First-principles data

Crystal & Space group & Functional & Remark & SiO2–SnO2 mixing energy (Ibam endmembers as reference) [meV per atom] \\
\hline
SnSi2O6 & Ima2 & r²SCAN & doubtful: the cell and its end members may not have kept one structure & 45.20 \\